GeNb2O6 (#15) was studied in G0W0@r2SCAN (with r2SCAN's spin-orbit coupling added), where its calculated least direct gap by G0W0 with spin-orbit coupling equals 3.45 eV and its calculated excess of the least direct gap over the band gap by G0W0 with spin-orbit coupling equals 0.04 eV. Mg3Ta2O8 (#88) was studied in G0W0@r2SCAN (with r2SCAN's spin-orbit coupling added), where its calculated least direct gap by G0W0 with spin-orbit coupling equals 6.71 eV and its calculated excess of the least direct gap over the band gap by G0W0 with spin-orbit coupling equals 0.02 eV. BiRhTe (#198) was studied in G0W0@r2SCAN (with r2SCAN's spin-orbit coupling added), where its calculated least direct gap by G0W0 with spin-orbit coupling equals 0.82 eV and its calculated excess of the least direct gap over the band gap by G0W0 with spin-orbit coupling equals 0.25 eV. magnesium carbodiimide (#166) was studied in G0W0@r2SCAN, where its calculated least direct gap by G0W0 with spin-orbit coupling equals 7.18 eV and its calculated excess of the least direct gap over the band gap by G0W0 with spin-orbit coupling equals 0.42 eV. Within G0W0@r2SCAN (with r2SCAN's spin-orbit coupling added), CsAuTe (#51) is found to have a calculated least direct gap by G0W0 with spin-orbit coupling of 2.27 eV and a calculated excess of the least direct gap over the band gap by G0W0 with spin-orbit coupling of 0.00 eV. Within G0W0@r2SCAN, ScAl3N4 (#8) is found to have a calculated least direct gap by G0W0 with spin-orbit coupling of 5.57 eV and a calculated excess of the least direct gap over the band gap by G0W0 with spin-orbit coupling of 0.14 eV. Within G0W0@r2SCAN (with r2SCAN's spin-orbit coupling added), ScGa3N4 (#8) is found to have a calculated least direct gap by G0W0 with spin-orbit coupling of 3.61 eV and a calculated excess of the least direct gap over the band gap by G0W0 with spin-orbit coupling of 0.10 eV. Within G0W0@r2SCAN (with r2SCAN's spin-orbit coupling added), zinc-blende MgSe (F-43m) is found to have a calculated least direct gap by G0W0 with spin-orbit coupling of 4.47 eV and a calculated excess of the least direct gap over the band gap by G0W0 with spin-orbit coupling of 0.00 eV. Within G0W0@r2SCAN (with r2SCAN's spin-orbit coupling added), corundum-type Mg4Ta2O9 is found to have a calculated least direct gap by G0W0 with spin-orbit coupling of 6.94 eV and a calculated excess of the least direct gap over the band gap by G0W0 with spin-orbit coupling of 0.00 eV. Within G0W0@r2SCAN (with r2SCAN's spin-orbit coupling added), barium tellurate (#14) is found to have a calculated least direct gap by G0W0 with spin-orbit coupling of 5.21 eV and a calculated excess of the least direct gap over the band gap by G0W0 with spin-orbit coupling of 0.00 eV. Ga4GeSb2Se (#121) was studied in G0W0@r2SCAN (with r2SCAN's spin-orbit coupling added), where its calculated least direct gap by G0W0 with spin-orbit coupling equals 0.43 eV and its calculated excess of the least direct gap over the band gap by G0W0 with spin-orbit coupling equals 0.00 eV. lutetium orthotantalate (#13) was studied in G0W0@r2SCAN (with r2SCAN's spin-orbit coupling added), where its calculated least direct gap by G0W0 with spin-orbit coupling equals 6.67 eV and its calculated excess of the least direct gap over the band gap by G0W0 with spin-orbit coupling equals 0.14 eV.